Formula & Symmetry & Theory & Remark & Energy of mixing from SrPdMnGe2 and SrPdMnSi2 in the I-4m2 structure [meV/atom] \\
\hline
Sr$_{2}$Pd$_{2}$Mn$_{2}$SiGe$_{3}$ & C2 & HISS & doubtful & -1.287 \\
Sr$_{2}$Pd$_{2}$Mn$_{2}$Si$_{3}$Ge & C2 & HISS & doubtful & -0.727 \\
SrPdMnSiGe & C2 & optB86b-vdW & doubtful: it includes the strain energy of another functional's geometry & 0.842 \\